r²SCAN run on monoclinic rhodium tin arsenide Rh4Sn3As [Pm] finished: minimum rhodium–arsenic bond distance d_min = 2.45 Å, minimum rhodium–tin bond distance d_min = 2.60 Å